DFT results

Compound; Space group; Method; Result
orthorhombic AmBr2; Pnma; r²SCAN+rVV10; "m*h,b 8.2 m_0; c-axis hole effective mass 38 m_0"
monoclinic RbMnSnBr5; C2/c; r²SCAN+U+rVV10; "m* of holes at 3° from the c-axis 0.48 m_0; m*h,b 3.2 m_0; effective mass of holes at 3° to the bc-plane normal 6.6 m_0"
UICl2; Cmcm; r²SCAN+rVV10; "m*h,b 4.2 m_0; hole eff. mass (a direction) 5.1 m_0; c-axis hole effective mass 7.9 m_0"
C8H8BrNO; P-1; r²SCAN+rVV10; "effective mass of holes at 20° to the bc-plane normal 12 m_0; hole mass along an axis tilted 15° from [011] 30 m_0"
orthorhombic Y4N2Te3; Pnna; r²SCAN+rVV10; "m*h,b 0.19 m_0; c-axis hole effective mass 1.2 m_0; hole eff. mass (a direction) 3.1 m_0"
orthorhombic K3Ti2Cl9; Cmc2_1; r²SCAN+U+rVV10; "m*h,b 4.2 m_0; hole eff. mass (a direction) 7.0 m_0"
tetragonal Cs2RuCl4F2; I4/mmm; r²SCAN+rVV10; "ab-plane hole mass 8.5 m_0; c-axis hole effective mass 25 m_0"
monoclinic Na3Ba2NpO6; C2/m; r²SCAN; "m* of holes at 2° from the c-axis 8.5 m_0; effective mass of holes at 2° to the bc-plane normal 24 m_0; m*h,b 33 m_0"
SrFeO3; P21/m; r²SCAN+U; "m*h,b 3.5 m_0; m* of holes at 6° from the c-axis 8.9 m_0; effective mass of holes at 6° to the bc-plane normal 11 m_0"
tetragonal CuAlTeO6; P4_2nm; r²SCAN; "ab-plane hole mass 1.5 m_0; c-axis hole effective mass 1.8 m_0"
K3Sc3TcO8; R-3m; r²SCAN; "ab-plane hole mass 2.7 m_0; c-axis hole effective mass 9.0 m_0"
orthorhombic AuAsSe; Pca2_1; r²SCAN+rVV10; "hole eff. mass (a direction) 0.34 m_0; c-axis hole effective mass 0.53 m_0; m*h,b 0.70 m_0"
triclinic CdGaAlTeS3; P1; r²SCAN+rVV10; "hole mass along an axis tilted 9° from [11−1] 0.63 m_0; hole effective mass at 20° from the normal to the ac plane 1.3 m_0; hole mass along an axis tilted 13° from [101] 4.6 m_0"
ZnMnO3; C2/m; r²SCAN+U; "hole mass along an axis tilted 12° from [10−1] 1.2 m_0; hole mass along an axis tilted 11° from [101] 3.2 m_0; m*h,b 4.6 m_0"
monoclinic Li2Ni3TeO8; C2/m; r²SCAN+U; "hole eff. mass (a direction) 1.4 m_0; m*h,b 3.4 m_0"
K2TlAsBr6; R3; r²SCAN+rVV10; "ab-plane hole mass 0.28 m_0; c-axis hole effective mass 0.34 m_0"